{"compound": "Cu6TaNbTe8", "space_group": "P-4m2", "method": "DFT (r2SCAN)", "net magnetization [μB/atom]": 0.00}